First-principles data

When the gas-phase dissociation C3F8 → n-C3F7 + F (parent molecule: octafluoropropane) is calculated with ωB97M-V//ωB97X-D3(BJ) (remark: not checked against measurements), the bond dissociation energy D_0 is 5.32 eV.

We ran DD-RSH-CAM on interstitial nitrogen in hexagonal lanthanum(III) oxide (remark: a lower state may be missing; a further charge may be stable; this method missed its lab check) and found that its highest stable charge state is 3 e.

We ran rev-vdW-DF2 on the elementary step CH3CH(CH2)CH3* → CH3C(CH2)CH3* + H* on the Al-terminated (110) surface of γ-TiAl and found that its length of the breaking C-H bond in the transition state is 1.60 Å, its magnitude of the imaginary vibrational wavenumber at the saddle point, slab kept rigid is 955 1/cm, its transition-state net Bader charge of the adsorbate is -0.89 e and its zero-point energy correction to the forward activation energy is -0.17 eV.

We ran HISS on Zn on Si's site in beta-Si3N4 (P63/m) (net spin 1 μB at charge -1 and 0 μB at charge -2) (remark: such values missed their lab check) and found that its ΔE_rel at q = -1, initial geometry q = -2 is 0.91 eV, its Huang–Rhys factor S for relaxation in charge state -1 from the geometry of charge state -2 is 13, its effective vibrational quantum ħΩ at charge -1 along the generalized coordinate Q between charge states -1 and -2 is 62 meV, its ΔE_rel at q = -2, initial geometry q = -1 is 1.01 eV, its Huang–Rhys factor S for relaxation in charge state -2 from the geometry of charge state -1 is 13 and its effective vibrational quantum ħΩ at charge -2 along the generalized coordinate Q between charge states -1 and -2 is 71 meV.

We ran rev-vdW-DF2 on vanadium on W's site beside O on Se's site in free-standing monolayer 2H-WSe2 (remark: not checked against measurements) and found that its binding energy Eb (neutral pair from neutral constituents, energy cost of separating the pair) is 0.08 eV.

We ran r²SCAN+rVV10 on the reaction Si (second layer) + Ge (top layer) → Si (top layer) + Ge (second layer) (direct exchange between the top two layers; the two bonded atoms swap places directly, with no adatom or vacancy to help) on Ge(001) surface with a 2×1 surface unit cell and Cl termination (2.56 nm² surface cell) (remark: not checked against measurements) and found that its activation barrier is 2.53 eV and its ΔE‡_rev is 2.91 eV.

We ran transition-state theory on rev-vdW-DF2//r²SCAN+rVV10 on the reaction NMe3 → C3H8N* + H* (by C-H scission, with the H going to the surface's N; NMe3 = trimethylamine) on bare TiN(100) slab (1.16 nm² slab cell, gas phase at 10 Pa) (remark: this method missed its lab check on sticking probabilities; with estimated vibrations) and found that its log10 of the surface reaction rate constant relative to the adsorbed state, k in s⁻¹, T = 250 °C is -0.1.

We ran r²SCAN+rVV10 on Cr (single atom) / pristine free-standing graphene (adsorbed state, relaxed) and found that its QTAIM charge of Cr is 0.28 e, its atomic moment of chromium by Hirshfeld analysis is 5.40 Bohr magnetons, its total magnetization is 6 Bohr magnetons and its shortest Cr–C interatomic distance is 2.43 Å.